## single Fe adatom on the Ir(100) surface
r²SCAN+rVV10 results
closest Ir separation at the diffusion saddle point (lowest-barrier hop): 2.33 angstrom
elevation above the unadsorbed surface's outermost atom at the activated state of the easiest hop: 1.85 angstrom
q_Bader at the saddle point of the easiest hop: 0.66 e
absolute Hirshfeld spin moment of the adatom at the saddle point of the easiest hop: 3.60 μB